[SevenNet-0 (machine-learned potential)] triclinic Cu4Sn2Te5S (P1, triclinic): bulk modulus = 45 GPa
[HSE06] BaZrO3 (Imma), Bi substituting for Zr, 1 in 8 (remark: doubtful): substitution energy = 9.1 eV
[SevenNet-l3i5 (machine-learned potential)] rhombohedral Ba2LaTaO6 (R-3, rhombohedral), Au_Ta, 1 in 4: substitution energy = 10.8 eV
[PET-MAD-S 1.6 (machine-learned potential)] hexagonal Sr2Cu3Al6 (P-62m, hexagonal) (remark: without LO-TO splitting): top optical phonon = 355 cm⁻¹
[r2SCAN] orthorhombic ordered TaW1.5Mo1.5 (Pmm2, orthorhombic), W_Ta[0] (next to 4 Mo, 4 Ta and 6 W), 32-atom cell: density of states within about 0.4 eV of the Fermi level = 0.428 states/eV per atom
[r2SCAN] V2Se3 (C2/m), sheet, 1 layer (remark: doubtful: it includes the strain energy of another functional's geometry): energy of formation = -0.8 eV per atom
[mBEEF] hexagonal TaNb3C2N2 (P-6m2, hexagonal), (11-20) slab, 6.0 Å film: density of states within about 0.2 eV of the Fermi level = 0.530 states/eV per atom
[PBEsol] tetragonal Pb8S3Se4Te (P4/mmm, tetragonal), Br_Se (site 2 of 2), 1 in 8 (remark: doubtful): net spin moment of the cell = 0.210 μB, largest spin moment on one atom = 0.026 μB
[PBEsol+DMFT] tetragonal Mn2CrGeN (I4/mcm, tetragonal), (1 0 0) slab, 10.3 Å film: largest lasting moment of a d shell in the paramagnet = 3.286 μB, largest instantaneous moment of a d shell = 3.495 μB
[PBEsol] rhombohedral Na2LiMoO3F3 (R3, rhombohedral) (remark: doubtful: the cell and its end members may not have kept one structure): energy of mixing from Na3MoO3F3 and Li3MoO3F3 in the R3 structure = 8.640 meV/atom
[LDA] monoclinic ZrTiSe3Te (Pm, monoclinic), Sb_Te (next to 2 Ti and 1 Zr), 1 in 4 (remark: doubtful: it includes the strain energy of another functional's geometry): substitution energy = 1.0 eV
[HSE06] tetragonal Sr2Cu4GaSn3 (P-4m2, tetragonal), Xe_i[0], 30-atom cell: density of states within about 0.4 eV of the Fermi level = 0.289 states/eV per atom
[TASK] orthorhombic YWN3 (Pmc2_1, orthorhombic), (0 1 0) slab, 11.8 Å film: electron affinity = 2.7 eV
[MS-PBEl] orthorhombic BaAsF (Cmcm, orthorhombic), (1 0 0) slab, 8.9 Å film (remark: doubtful: it includes the strain energy of another functional's geometry): surface energy = 0.6 J/m²
[HSE06] rhombohedral MgLaPdAg (R3m, rhombohedral), (11-20) slab, 4.6 Å film: density of states within about 0.2 eV of the Fermi level = 0.301 states/eV per atom
[r2SCAN] Ga2Al3N5 (Imm2): lattice constant a = 3.129 Å, lattice constant b = 15.64 Å, lattice constant c = 4.416 Å, density = 4.463 g/cm³, mean distance to the nearest neighbour = 1.899 Å, mean distance from Ga to its 4 nearest neighbours = 1.953 Å
[HSE06] rhombohedral Mg4Rh2AuCu (R-3m, rhombohedral), Sn_Mg (14-fold site), 1 in 16 (remark: doubtful: it includes the strain energy of another functional's geometry): substitution energy = -0.2 eV
[r2SCAN] tetragonal Zr2TiGe2 (P4/mbm, tetragonal), (1 0 0) slab, 10.4 Å film: surface energy = 2.3 J/m²
[r2SCAN] LaTiPO (P4/nmm), Zr substituting for La, 1 in 8: density of states within about 0.4 eV of the Fermi level = 0.478 states/eV per atom
[HSE12] hexagonal YbAgGe (P-62m, hexagonal): calculated band gap = 0.0 eV [experiment: band gap = 0 eV (ZrNiAl type, a metal, no gap)]
[PBEsol] tetragonal CrMn2Co (P4/mmm, tetragonal), (1 1 0) slab, 8.1 Å film (remark: doubtful): mean distance to the nearest neighbour = 2.405 Å, distance between the film's outermost nuclei = 6.056 Å, shortest distance between two atoms = 2.359 Å
[PBEsol+D3] tetragonal Li2AuSn2 (I4_1/amd, tetragonal), (0 0 1) slab, 19.6 Å film (remark: doubtful): density of states within about 0.2 eV of the Fermi level = 0.371 states/eV per atom
[r2SCAN] trigonal Co2AuCu3Sn6 (P312, trigonal), (11-20) slab, 7.0 Å film: surface energy = 1.0 J/m²
[WC] double perovskite Sr2CoNbO6 (Fm-3m, cubic), La_Sr, 1 in 8 (remark: doubtful: the cells may be in different spin or electronic states, so their differences needn't come from the stated change): net spin moment of the cell = 13 μB